HSE06 run on V_O–N complex near the a-HfO2/a-In2O3 interface, 5.4 Å into the amorphous HfO2 from interface 1 (remark: one site in one model) finished: net spin magnetic moment in charge state 0 = 1 μB, d_min of the N atom (bond to Hf, q = 0) = 2.02 angstrom, IAO charge of the N atom, charge state 0 = -0.64 e, highest Hirshfeld atomic spin density, on N, q = 0 = 0.73 μB
r2SCAN run on polar orthorhombic (Pca21) Hf0.5Zr0.5O2 with Mg on 3.12% of the cation sites and compensating vacancies on 1.56% of the O sites, (111) film at +3% biaxial strain, one quasi-random Zr16Hf15MgO63 cell, single domain, axis 1 the long one and 3 along the polarization as counted from fluorite (remark: not checked against measurements) finished: e33 = -1.75 C/m², e31 = -4.08 C/m², e32 = -2.41 C/m², e15 = -0.54 C/m², e24 = 0.72 C/m²